Computed values

Q: What does r²SCAN+rVV10 give for a rearranged, otherwise clean β-Si3N4(0001) slab with HF adsorbed at an areal density of 0.7 nm⁻² (in-plane supercell area: 1.50 nm2)?
A: The modification-induced vacuum level shift, measured against the potential deep inside the slab is -0.20 eV.

Q: What does RPBE//r²SCAN+rVV10 give for bare TiO2-terminated tetragonal SrTiO3(001) after adsorption of 2.5 HBr per nm² (in-plane supercell area: 1.21 nm2) (remark: a rebuilt layer, which a real surface needn't reach)?
A: The modification-induced vacuum level shift, measured against the potential deep inside the slab is 1.09 eV.